{"compound": "gaseous CuCl(thf)", "system": "name: chloro(tetrahydrofuran)copper", "method": "CCSD(T)//ωB97X-D3(BJ)", "remark": "not checked against measurements; an electronic state is unsure", "vertical ionization energy [eV]": 9.02}
{"compound": "gaseous Mg(OEt)2", "system": "name: diethoxomagnesium", "method": "CCSD(T)//ωB97X-D3(BJ)", "remark": "not checked against measurements", "vertical ionization energy [eV]": 9.62, "adiabatic ionization energy [eV]": 9.18, "adiabatic electron affinity [eV]": 0.38, "anion vertical detachment energy [eV]": 1.25}
{"compound": "gaseous SeMe(tBu)", "system": "name: (tert-butyl)(methyl)selenium", "method": "CCSD(T)//ωB97X-D3(BJ)", "vertical ionization energy [eV]": 8.11}
{"compound": "gaseous YH(NEtMe)2", "system": "name: bis(ethylmethylamido)hydridoyttrium", "method": "r2SCAN-D4//ωB97X-D3(BJ)", "remark": "not checked against measurements", "vertical ionization energy [eV]": 6.99, "adiabatic ionization energy (the cation is rearranged) [eV]": 6.71, "vertical electron affinity [eV]": 0.36, "adiabatic electron affinity [eV]": 0.59, "anion vertical detachment energy [eV]": 0.78}
{"compound": "gaseous BMe2(dmae)", "system": "name: (2-dimethylaminoethoxy)dimethylborane", "method": "B2GP-PLYP-D3(BJ)//ωB97X-D3(BJ)", "remark": "not checked against measurements", "vertical ionization energy [eV]": 8.68, "adiabatic ionization energy (the cation is in loosely held pieces) [eV]": 7.55}
{"compound": "gaseous TaCl5(NH3)", "system": "name: amminepentachlorotantalum", "method": "CCSD(T)//ωB97X-D3(BJ)", "remark": "not checked against measurements", "vertical ionization energy [eV]": 10.61, "adiabatic ionization energy [eV]": 9.86, "vertical electron affinity [eV]": 1.98, "adiabatic electron affinity [eV]": 2.29, "anion vertical detachment energy [eV]": 2.52}
{"compound": "gaseous VCl3(NMe2)", "system": "name: trichloro(dimethylamido)vanadium", "method": "ωB97M-V//ωB97X-D3(BJ)", "remark": "not checked against measurements; unsure, as CCSD(T) disagrees; spin-contaminated", "vertical ionization energy [eV]": 8.83}
{"compound": "gaseous SnMe2(OMe)2", "system": "name: dimethoxodimethyltin", "method": "CCSD(T)//ωB97X-D3(BJ)", "remark": "not checked against measurements", "vertical ionization energy [eV]": 9.68, "adiabatic ionization energy [eV]": 8.88, "adiabatic electron affinity [eV]": 0.12, "anion vertical detachment energy [eV]": 1.89}
{"compound": "gaseous Mo(CO)5(py)", "system": "name: pentacarbonyl(pyridine)molybdenum", "method": "PBE0-D3(BJ)//ωB97X-D3(BJ)", "remark": "not checked against measurements", "vertical ionization energy [eV]": 7.49, "adiabatic ionization energy [eV]": 7.26, "vertical electron affinity [eV]": 0.58, "adiabatic electron affinity [eV]": 0.83, "anion vertical detachment energy [eV]": 0.93}